Simulation summary

NdC4SeI (space group P-3m1) was studied in r²SCAN+rVV10, where its density equals 4.37 g/cm³, its energy above the convex hull of competing phases equals 38 meV atom⁻¹ and its total DOS at the Fermi energy equals 0.00 per eV per atom.

In experiments on Sr2EuSbO6 (tetragonal), the density is 6.3 g/cm³. Sr2EuSbO6 (space group R-3) was studied in r²SCAN, where its density equals 6.25 g/cm³, its energy above the convex hull of competing phases equals 8 meV atom⁻¹ and its energy of cohesion equals 5.26 eV per atom.

Rb2LiWCl6 (space group P4/mmm) was studied in r²SCAN+U+rVV10, where its density equals 3.70 g/cm³ and its energy above the convex hull of competing phases equals 83 meV atom⁻¹.

Within GGA-PBEsol, LaPt2Si2 (space group P4/nmm) is found to have a formation enthalpy of -1.17 eV per atom.